Calculated properties

Formula & Space group & Case & Theory & Remark & Result \\
\hline
scandium indium nitride (ScIn2N3) & Immm & Vac_In[0] center, 30-atom cell, from the pure elements & r²SCAN & - & defect formation energy 4.90 eV \\
NiSeS & R-3m & sheet, 1 layer & r2SCAN+rVV10 & - & energy of formation -0.31 eV/atom \\
silver gallium selenide (AgGaSe2) & P-4m2 & Ar_i[0] center, 32-atom cell, from the pure elements & PET-OMat-S (machine-learned potential) & - & defect formation energy 2.68 eV \\
Cu2Ga4S6IBr & P1 & - & HSE06 & - & calculated band gap 2.18 eV \\
LaAl4 intermetallic & I4/mmm & Vac_Al[0] center (5-fold site), 25-atom cell & r²SCAN & - & density of states within about 0.4 eV of the Fermi level 0.425 states/eV per atom \\
CaMg6Zn6 intermetallic & P6/mmm & (10-11) slab, 12.6 Å film & PBEsol & doubtful & density of states within about 0.2 eV of the Fermi level 0.364 states/eV per atom \\
Ba3Sr intermetallic & P-6m2 & (11-20) slab, 4.3 Å film & r²SCAN & - & mean distance to the nearest neighbour 4.427 Å; distance between the film's outermost nuclei 2.602 Å; shortest distance between two atoms 4.395 Å \\
YMg7C8N16 & C2/m & close pair & HISS & doubtful: it includes the strain energy of another functional's geometry & interaction energy of the pair (negative for attraction) -1.200 eV \\